DFT results

Within GGA-PBEsol, ruthenium in fcc copper at the (111)/(-1-15)[1-10] asymmetric tilt boundary (Σ = 9) (solute concentration at the boundary of 1 atom/1.00 nm²) (remark: only its sign in r2SCAN was checked against measurements) is found to have an effect of solute on work of separation, per solute atom, Rice-Wang (positive = cohesion-enhancing, negative = embrittling), without solute rearrangement to other surface sites of 0.53 eV. S substituting for Si at the coincidence interface of B20 CoSi(001) with Ru(0001) (one solute atom per 0.96 nm², matched at 5:15 surface cells, rotated by 11.6°, Ru strained by 2.5% and -1.4%) was studied in GGA-PBEsol (remark: the same calculation in r2SCAN missed its lab check; an idealized interface, with no sites tried inside the Ru; the interface was relaxed in a higher electronic state; the conductor would break within itself first), where its solute-induced change in the work of separation per solute atom in the Rice-Wang model, solute on the CoSi side after fracture (negative = embrittling) equals -1.07 eV. Cu on the Co site at the coincidence interface between B20 CoSi(001) and Ti-terminated TiN(111) (one impurity atom per 1.15 nm², near-coincidence match of 6:15 surface cells, in-plane rotation 0°, misfit accommodated by straining TiN 1.5% and -2.4%) was studied in GGA-PBEsol (remark: the same calculation in r2SCAN missed its lab check; an idealized interface, with no sites tried inside the TiN; the interface was relaxed in a higher electronic state; the conductor would break within itself first), where its solute-induced change in the work of separation per solute atom in the Rice-Wang model, solute on the CoSi side after fracture (negative = embrittling) equals -0.45 eV. Sn_Ru at the Σ3 (112)[1-10] STGB in CsCl-type RuAl (solute concentration at the boundary of 1 atom/0.87 nm²) was studied in RPBE (remark: not checked against measurements), where its change in Griffith work of interfacial separation per solute atom (Rice-Wang, negative if embrittling), solute at the energetically preferred site on either fracture surface equals -2.66 eV. Within RPBE, Ge impurity at the Σ9 (114)[1-10] symmetric tilt grain boundary in body-centered cubic Mo (solute concentration at the boundary of 1 atom/0.84 nm²) (remark: only its sign in r2SCAN was checked against measurements) is found to have an effect of solute on work of separation, per solute atom, Rice-Wang (positive = cohesion-enhancing, negative = embrittling), without solute rearrangement to other surface sites of -1.17 eV. Within GGA-PBEsol, Co replacing Cu at the Σ5 (310) symmetric tilt boundary about [001] in the θ phase CuAl2 (solute concentration at the boundary of 1 atom/0.91 nm²) (remark: not checked against measurements) is found to have a change in Griffith work of interfacial separation per solute atom (Rice-Wang, negative if embrittling), solute at the energetically preferred site on either fracture surface of 0.03 eV. Si-site Sb at the symmetric tilt grain boundary with (114) boundary plane and [1-10] tilt axis in C11b MoSi2 (solute concentration at the boundary of 1 atom/0.81 nm²) was studied in RPBE (remark: not checked against measurements; the fracture surfaces are metastable), where its change in Griffith work of interfacial separation per solute atom (Rice-Wang, negative if embrittling), solute at the energetically preferred site on either fracture surface equals -2.01 eV. interstitial C at the metastable form of the coincidence interface of NiAl(110) with N-terminated wurtzite AlN(000-1) (one impurity atom per 0.93 nm², near-coincidence match of 8:11 surface cells, in-plane rotation 12.4°, misfit accommodated by straining AlN 3.7% and -2.7%) was studied in RPBE (remark: the same calculation in r2SCAN missed its lab check; an idealized interface, with no sites tried inside the AlN; the clean interface may be only metastable; the conductor would break within itself first; the fracture surfaces are metastable; includes a transfer of charge that parted faces wouldn't have), where its solute-induced change in the work of separation per solute atom in the Rice-Wang model, solute on the AlN side after fracture (negative = embrittling) equals -2.82 eV. Within GGA-PBEsol, Ag at the Cu(111)/3C-SiC(111) coincidence interface with Si-terminated SiC (one impurity atom per 0.72 nm², near-coincidence match of 13:9 surface cells, in-plane rotation 13.9°, misfit accommodated by straining SiC -1.4% and -1.4%) (remark: the same calculation in r2SCAN missed its lab check; an idealized interface, with no sites tried inside the SiC; the conductor would break within itself first; includes a transfer of charge that parted faces wouldn't have) is found to have a solute-induced change in the work of separation per solute atom in the Rice-Wang model, solute on the SiC side after fracture (negative = embrittling) of -0.58 eV. Bi at the fcc Au Σ5 (310)[001] symmetric tilt GB (solute concentration at the boundary of 1 atom/0.54 nm²) was studied in GGA-PBEsol (remark: only its sign in r2SCAN was checked against measurements), where its change in Griffith work of interfacial separation per solute atom (Rice-Wang, negative if embrittling), solute at the energetically preferred site on either fracture surface equals -0.70 eV. Within RPBE+D4, interstitial F at the coincidence interface of Al-terminated θ-CuAl2(001) with two sheets of graphene (1 solute per 1.08 nm², 3:20 surface-cell coincidence, twist 15°, graphene strain 3.5% and -0.4%) (remark: the same calculation in r2SCAN missed its lab check; an idealized interface, with no sites tried inside the graphene) is found to have a solute-induced change in the work of separation per solute atom in the Rice-Wang model, solute on the CuAl2 side after fracture (negative = embrittling) of -0.16 eV. Cl-doped Σ9 (114)[1-10] symmetric tilt grain boundary of fcc Ir (solute concentration at the boundary of 1 atom/1.25 nm²) was studied in GGA-PBEsol (remark: only its sign in r2SCAN was checked against measurements; the parted cell's thin grains changed as it relaxed), where its effect of solute on work of separation, per solute atom, Rice-Wang (positive = cohesion-enhancing, negative = embrittling), without solute rearrangement to other surface sites equals -2.36 eV.